| compound | case | theory | remark | result |
|---|---|---|---|---|
| disordered RuO2 on Ru(0001) with an OH density of 3.8 nm⁻² (ruthenium native-oxide model) | reaction Ru(chd)(CO)3 → C9H7O3Ru* + H* (by C-H scission; Ru(chd)(CO)3 = tricarbonyl(1,3-cyclohexadiene)ruthenium), slab cell with a surface area of 1.57 nm² | r2SCAN+rVV10 | one patch of a glass that a learned potential made | H–O separation at the saddle point for the bond that forms 1.29 Å; d_TS(C–H) of the bond cleaved in the reaction 1.33 Å; minimum possible magnitude of the transition state's imaginary frequency 1573 cm^-1 |
| amorphous SiO2 film surface with an areal OH density of 4.1/nm² | bis(N,N'-diisopropylacetamidinato)cobalt adsorbed, slab cell with a surface area of 1.45 nm² | r2SCAN+rVV10 | one patch of a glass that a learned potential made; the slab has a lower form | supercell dipole moment change due to adsorption, positive when the positive end points to the vacuum 0.55 e Å; ZPE correction to the adsorption energy 0.07 eV; harmonic adsorption entropy at 250 °C and 1 bar -253 J/(mol K) |
| amorphous HfO2 film surface with an areal OH density of 6.7/nm² | reaction O-[C6H15Si]* + Hf(NMe2)4 → O-Hf(NMe2)3* + [C6H15Si]NMe2 (Hf(NMe2)4 = tetrakis(dimethylamido)hafnium) at a full inhibitor layer of butyl(dimethylamino)dimethylsilane (bound by SiMe2(nBu)(NMe2) + H* → SiC6H15* + C2H7N; 2.5 per nm²), less one molecule per cell,, supercell area 1.19 nm², p_gas = 10 Pa | transition-state theory on rev-vdW-DF2//r2SCAN+rVV10 | not checked against measurements; from a constrained structure, not a true saddle; one patch of a glass that a learned potential made; other bonds change too; with estimated vibrations | log10(r_net / s⁻¹) per site at 150 °C, competing reactions neglected -24.6; log10(r_net / s⁻¹) per site at 250 °C, competing reactions neglected -21.2; log10(r_net / s⁻¹) per site at 350 °C, competing reactions neglected -18.9 |
| bare CoSi2(111), ending in a Si-Co-Si trilayer | reaction [C6H6N]* + MoCl5 → Cl* + [C6H6N]MoCl4 at a full inhibitor layer of aniline (bound by aniline → C6H6N* + H*; 3.6 per nm²), 1.10 nm² cell | r2SCAN+rVV10 | an unconfirmed saddle | Bader atomic charge of the Si atom taking part in the reaction, at the transition state 0.86 e; Bader atomic charge of the N atom taking part in the reaction, at the transition state -1.47 e; Bader atomic charge of the Mo atom taking part in the reaction, at the transition state 1.78 e; Bader atomic charge of the Cl atom taking part in the reaction, at the transition state -0.72 e |